Calculated properties

Calculations on sillimanite (Al$_2$SiO$_5$) (space group Pnma, no. 62) with r2SCAN shifted to the HSE06 gap yield an onset of direct absorption at 1 per μm of 7.43 eV, a calculated onset above band gap of 0.36 eV, an onset of direct absorption at 10 per μm of 8.59 eV, a direct absorption at 589 nm of 0.00 per μm and an efficiency of an ideal solar cell 0.5 μm thick by direct absorption of 0.0 %.
Calculations on C$_{19}$H$_{16}$BrOP (space group P2$_1$, no. 4) with r2SCAN+rVV10 shifted to the HSE06 gap yield an onset of direct absorption at 1 per μm of 4.15 eV, a calculated onset above band gap of 0.00 eV, an onset of direct absorption at 10 per μm of 4.17 eV, a direct absorption at 589 nm of 0.00 per μm and an efficiency of an ideal solar cell 0.5 μm thick by direct absorption of 0.0 %.
Calculations on NaTlSn2F6 (space group R3) with r2SCAN+rVV10 shifted to the HSE06 gap yield an onset of direct absorption at 1 per μm of 4.56 eV, a calculated onset above band gap of 0.44 eV, an onset of direct absorption at 10 per μm of 4.57 eV, a direct absorption at 589 nm of 0.00 per μm and an efficiency of an ideal solar cell 0.5 μm thick by direct absorption of 0.0 %.
Calculations on TlCoF$_4$ (space group C2/c, no. 15) with r2SCAN+U shifted to the HSE06 gap yield an onset of direct absorption at 1 per μm of 2.77 eV, a calculated onset above band gap of 0.02 eV, an onset of direct absorption at 10 per μm of 2.87 eV, a direct absorption at 589 nm of 0.00 per μm and an efficiency of an ideal solar cell 0.5 μm thick by direct absorption of 7.5 %.
Calculations on C$_{12}$H$_{38}$B$_4$N$_2$O$_6$ (space group P$\bar{1}$, no. 2) with r2SCAN+rVV10 shifted to the HSE06 gap yield an onset of direct absorption at 1 per μm of 7.40 eV, a calculated onset above band gap of 0.20 eV, an onset of direct absorption at 10 per μm of 7.75 eV, a direct absorption at 589 nm of 0.00 per μm and an efficiency of an ideal solar cell 0.5 μm thick by direct absorption of 0.0 %.
With r2SCAN shifted to the HSE06 gap, we obtain for NaTlF$_4$ (space group P4/mmm, no. 123) an onset of direct absorption at 1 per μm of 4.64 eV, a calculated onset above band gap of 0.69 eV, an onset of direct absorption at 10 per μm of 4.94 eV, a direct absorption at 589 nm of 0.00 per μm and an efficiency of an ideal solar cell 0.5 μm thick by direct absorption of 0.0 %.
Calculations on C$_9$H$_{17}$NO$_2$ (space group P$\bar{1}$, no. 2) with r2SCAN+rVV10 shifted to the HSE06 gap yield an onset of direct absorption at 1 per μm of 6.97 eV, a calculated onset above band gap of 0.38 eV, an onset of direct absorption at 10 per μm of 7.49 eV, a direct absorption at 589 nm of 0.00 per μm and an efficiency of an ideal solar cell 0.5 μm thick by direct absorption of 0.0 %.
With r2SCAN+rVV10 shifted to the HSE06 gap, we obtain for BaHgSiS4 (space group Ama2) an onset of direct absorption at 1 per μm of 3.54 eV, a calculated onset above band gap of 0.35 eV, an onset of direct absorption at 10 per μm of 3.69 eV, a direct absorption at 589 nm of 0.00 per μm and an efficiency of an ideal solar cell 0.5 μm thick by direct absorption of 1.1 %.